Sc6Cu5Zn (Cmmm), W substituting for Sc (next to 7 Cu, 6 Sc and 1 Zn), 1 in 18
functional: SOGGA
remark: doubtful: it includes the strain energy of another functional's geometry
substitution energy: 2.20 eV

Al12V (Im-3, no. 204)
functional: PET-OMat-S (machine-learned potential)
remark: without LO-TO splitting
highest zone-center phonon: 333 cm⁻¹

AsBaNb (P4/nmm, no. 129)
functional: r2SCAN+SOC
density of states within about 0.4 eV of the Fermi level: 0.411 states/eV per atom

In3Pd2PtY3(10-10) (P-62m, no. 189), 13.1 Å thick layer
functional: PBEsol
work function: 3.49 eV

AgPd2Sn (P4/mmm, no. 123), neutral Pd interstitial (Pd_i), calculated in a cell of 32 atoms
functional: r2SCAN
density of states within about 0.4 eV of the Fermi level: 0.443 states/eV per atom

Al3RhS6(11-20) (R-3, no. 148), 12.0 Å thick layer
functional: rev-vdW-DF2
ionization energy: 6.21 eV

AlB2-type hafnium diboride (P6/mmm, no. 191), Cr at the Hf position (CrHf), 25% Cr doping
functional: vdW-DF3-opt2
density of states within about 0.4 eV of the Fermi level: 0.329 states/eV per atom

Ca2CuPd2(100) (Fdd2, no. 43), 4.8 Å thick layer
functional: SevenNet-0 (machine-learned potential)
surface energy: 0.87 J/m²

sillimanite (Al2O5Si) (Pnma, no. 62), Cu at the Al position (CuAl) (6-fold site), site fraction 1/8
functional: PBEsol
net spin moment of the cell: 2 μB
largest spin moment on one atom: 0.996 μB

Ga8N5P3 (P3m1, no. 156), C at the N position (CN) (site 1 of 5), site fraction 1/15
functional: PET-OMat-S (machine-learned potential)
substitution energy: 1.94 eV

RhTi3Zn2 (P4mm, no. 99)
functional: HISS
density of states within about 0.4 eV of the Fermi level: 0.395 states/eV per atom

Ni3Pt4Ta2(001) (C2/m, no. 12), 7.5 Å thick layer
functional: HSE06
density of states within about 0.2 eV of the Fermi level: 0.647 states/eV per atom

InMg7Sn2 (I4/mmm, no. 139)
functional: PBEsol
density of states within about 0.2 eV of the Fermi level: 0.252 states/eV per atom
shear modulus (Hill average): 16.91 GPa
Young's modulus (Hill average): 44.75 GPa
elastic constant C11: 77.47 GPa
elastic constant C12: 17.49 GPa
elastic constant C13: 33.06 GPa

Co3Ti(0001) (P6_3/mmc, no. 194), 6.2 Å thick layer
functional: r2SCAN
remark: doubtful
work function: 4.97 eV

ZrS2 (Fd-3m), (001) surface, 12.9 Å film
functional: HSE06
calculated smallest direct gap: 1.347 eV

InGaAl3Sb5 (Cm), (010) surface, 4.4 Å film
functional: PET-OMat-S+D3(BJ) (machine-learned potential)
surface energy: 0.60 J/m²

CuHfPd2(110) (P4/mmm, no. 123), 4.7 Å thick layer
functional: r2SCAN+rVV10+SOC
remark: doubtful: it includes the strain energy of another functional's geometry
surface energy: 1.77 J/m²

BaZrPd2Sb2 (P-3m1)
functional: r2SCAN
density of states within about 0.2 eV of the Fermi level: 0.439 states/eV per atom

Hg4MgS8Zn3 (P3m1, no. 156), neutral Hg-site vacancy (VHg) (site 4 of 4), 48-site supercell, all Δμ = 0 relative to the elemental phases
functional: AM05
remark: doubtful: it includes the strain energy of another functional's geometry
formation energy: 2.49 eV

Cu2Se3Si (Cc, no. 9)
functional: PET-OMat-S (machine-learned potential)
volume: 21.3 Å³ per atom

Cu3Mg2Zn (P6_3/mmc, no. 194), Al at the Zn position (AlZn), site fraction 1/6
functional: HSE06
substitution energy: -0.36 eV

PdS4Zr2 (I4_1/amd, no. 141), neutral Zr on the Pd site (ZrPd), calculated in a cell of 28 atoms
functional: LDA
largest spin moment on one atom: 0.001 μB

AlGa3N2PSb (Imm2, no. 44)
functional: r2SCAN
formation energy: -0.20 eV per atom

Ni2SnTi2(100) (P4_2/mnm, no. 136), 13.5 Å thick layer
functional: MACE-MPA-0 (machine-learned potential)
surface energy: 1.72 J/m²

infinite-layer CuO2Sr, Ce at the Sr position (CeSr), site fraction 1/8
functional: MGGAC
remark: doubtful
density of states within about 0.4 eV of the Fermi level: 0.278 states/eV per atom

AgAuHf(100) (P4/nmm, no. 129), 6.9 Å thick layer
functional: HSE06
density of states within about 0.2 eV of the Fermi level: 0.500 states/eV per atom

PtRhScSn(100) (I-4m2, no. 119), 6.3 Å thick layer
functional: LDA
calculated band gap: 0.00 eV

Al3MoN6W2 (P3m1, no. 156), neutral W-site vacancy (VW) (site 1 of 2), 48-site supercell, all Δμ = 0 relative to the elemental phases
functional: HSE06
remark: doubtful: it includes the strain energy of another functional's geometry
formation energy: 1.95 eV

InSbTe3 (P2/m), sheet, 1 layer
functional: MACE-MPA-0 (machine-learned potential)
remark: doubtful: it includes the strain energy of another functional's geometry
formation energy: -0.21 eV per atom

Nb3Ru(100) (Immm, no. 71), 9.6 Å thick layer
functional: HSE06
work function: 4.00 eV

Cu2ZrS3 (C2/m), (001) surface, 6.4 Å film
functional: HSE06
ionization energy: 5.14 eV

cubic Laves phase Cr2Ta, Mo at the Ta position (MoTa), 25% Mo doping
functional: HSE06
density of states within about 0.4 eV of the Fermi level: 0.761 states/eV per atom